Computed values

When ScSrGe (P4/nmm) is calculated with DFT-r2SCAN, the ρλ along the worst axis is 574 ×10⁻¹⁶ Ω m² and the transport spin polarization is 96 %.